a-SiN (atomic ratio Si:N = 80:20, 2.373 g/cc) by r²SCAN+rVV10 (remark: a learned potential made the glass) → harmonic phonon specific heat at 100 K 0.265 J g⁻¹ K⁻¹, harmonic phonon specific heat at 150 K 0.433 J g⁻¹ K⁻¹, harmonic phonon specific heat at 200 K 0.563 J g⁻¹ K⁻¹, harmonic phonon specific heat at 250 K 0.658 J g⁻¹ K⁻¹, harmonic phonon specific heat at 300 K 0.727 J g⁻¹ K⁻¹, harmonic phonon specific heat at 400 K 0.817 J g⁻¹ K⁻¹
a-La0.53Zr0.4Ta0.07O1.77 by r²SCAN+rVV10 (remark: a learned potential made the glass) → harmonic phonon specific heat at 100 K 0.169 J g⁻¹ K⁻¹, harmonic phonon specific heat at 150 K 0.247 J g⁻¹ K⁻¹, harmonic phonon specific heat at 200 K 0.303 J g⁻¹ K⁻¹, harmonic phonon specific heat at 250 K 0.342 J g⁻¹ K⁻¹, harmonic phonon specific heat at 300 K 0.369 J g⁻¹ K⁻¹, harmonic phonon specific heat at 400 K 0.402 J g⁻¹ K⁻¹